a-As25Te57Se18 | r²SCAN+rVV10 (remark: a learned potential made the glass; this method failed its lab check; its conductivities tend to be low) | Allen–Feldman κ at 100 K 0.124 W/m-K | Allen–Feldman κ at 150 K 0.128 W/m-K | Allen–Feldman κ at 200 K 0.130 W/m-K | Allen–Feldman κ at 250 K 0.131 W/m-K | Allen–Feldman κ at 400 K 0.131 W/m-K | Allen–Feldman κ at 500 K 0.132 W/m-K
amorphous Ta59Hf41 oxide | r²SCAN+rVV10 (remark: a learned potential made the glass; this method failed its lab check; its conductivities tend to be low) | Allen–Feldman κ at 600 K 0.845 W/m-K
amorphous Al72Si22Ba6 oxide | r²SCAN+rVV10 (remark: a learned potential made the glass; this method failed its lab check; its conductivities tend to be low) | Allen-Feldman thermal conductivity at 300 K 1.11 W/m-K | thermal diffusivity at 300 K 0.510 mm²/s
a-Ge31As8Sb23Te38 | r²SCAN+rVV10 (remark: a learned potential made the glass) | cv (harmonic, 100 K) 0.185 J/(g K) | cv (harmonic, 150 K) 0.210 J/(g K) | cv (harmonic, 200 K) 0.221 J/(g K) | cv (harmonic, 250 K) 0.227 J/(g K) | cv (harmonic, 300 K) 0.230 J/(g K) | cv (harmonic, 400 K) 0.233 J/(g K)
amorphous Ge34Te39Se27 | r²SCAN with HSE06's shift (remark: a learned potential made the glass; this method failed a lab check: Tauc gap, between like materials) | theoretical optical band gap (Tauc) 0.743 eV
amorphous 61B2O3-30BaO-9Al2O3 (mol%) | r²SCAN+rVV10 (remark: a learned potential made the glass) | average Born effective charge of Al 2.76 e | average Born effective charge of B 2.18 e | average Born effective charge of Ba 2.62 e | average Born effective charge of O -1.65 e
a-Hf0.41Zr0.35Al0.24O1.611N0.179 | r²SCAN+rVV10 (remark: a learned potential made the glass) | gravimetric density 6.798 g/cm³ | Young's modulus 130.196 GPa | mean number of nearest neighbours around a cation 5.815 | mean bond length 2.064 Å | formation energy per atom -3.348 eV per atom
a-(HfO2)0.75(TiO2)0.16(SrO)0.09 | r²SCAN+rVV10 (remark: a learned potential made the glass; this method failed its lab check; its conductivities tend to be low) | Allen-Feldman thermal conductivity at 300 K 0.810 W/m-K | thermal diffusivity at 300 K 0.324 mm²/s
a-(ZrO2)0.58(SiO2)0.23(TiO2)0.19 | r²SCAN+rVV10 (remark: a learned potential made the glass) | cv (harmonic, 100 K) 0.199 J/(g K) | cv (harmonic, 150 K) 0.315 J/(g K) | cv (harmonic, 200 K) 0.407 J/(g K) | cv (harmonic, 250 K) 0.477 J/(g K) | cv (harmonic, 300 K) 0.530 J/(g K) | cv (harmonic, 400 K) 0.601 J/(g K)
a-(Al2O3)0.679(Y2O3)0.107(ZrO2)0.214 | r²SCAN+rVV10 (remark: a learned potential made the glass; this method failed its lab check; its conductivities tend to be low) | Allen-Feldman thermal conductivity at 300 K 1.19 W/m-K | thermal diffusivity at 300 K 0.494 mm²/s
a-(ZnO)0.625(SnO2)0.239(Ga2O3)0.074(Al2O3)0.062 | r²SCAN+rVV10 (remark: a learned potential made the glass; this method failed its lab check; its conductivities tend to be low) | Allen-Feldman thermal conductivity at 300 K 0.793 W/m-K | thermal diffusivity at 300 K 0.301 mm²/s
a-(Al2O3)0.458(HfO2)0.473(Ta2O5)0.069 | r²SCAN+rVV10 (remark: a learned potential made the glass) | minimum thermal conductivity at 300 K (Cahill-Pohl model) 1.1 W/m-K | Cahill–Pohl κ_min in the high-temperature limit 1.3 W/m-K | longitudinal speed of sound 5.70 km/s | transverse sound velocity 3.07 km/s
a-(Al2O3)0.288(HfO2)0.485(Sc2O3)0.121(Ta2O5)0.106 | r²SCAN+rVV10 (remark: a learned potential made the glass) | specific mass 6.45 g/cm³
a-Te33.33O66.67 (at.%), N interstitial defect (N(i)) | HSE06 (remark: this method missed its lab check; a learned potential made the glass; only 3 of 6 sites gave a value) | SD of vertical charge transition level from E_VBM across defect sites (q: -2 → -1) 0.52 eV
a-Ge33.33O66.67 (at.%), substitutional Ta on the Ge site (Ta(Ge)), mean across sites | r2SCAN (remark: the same calculation in HSE06 failed its lab check; a learned potential made the glass) | (0/+1) thermodynamic transition level above the valence band edge 3.73 eV | (-1/0) thermodynamic transition level above the valence band edge 3.06 eV | (-1/+1) thermodynamic transition level above the valence band edge 3.40 eV
amorphous Al68Ti19Ba13 oxide | r²SCAN with HSE06's shift (remark: a learned potential made the glass) | theoretical optical band gap (Tauc) 4.655 eV | n at 633 nm 1.813